Calculated properties

Crystal  Symmetry  Functional  Formation energy [eV/atom]
Ti2Ni-type CoHf₂  -  r2SCAN  -0.19
Sr2CuN2  I4/mmm  optB86b-vdW  -0.60
wurtsalt ZrZnN₂  -  r²SCANh  -1.15
ZnPt₂Sr₃  Pnma  PBEsol  -0.63
CaLi₂SiSe₄  I4̄2m  r²SCAN+rVV10  -1.32
Cd4ZnS5  P63mc  r2SCAN  -0.82
Hf5NiSn3  P63/mcm  PBEsol  -0.48
GeAsSe  Pnna  HSE06+D3  -0.18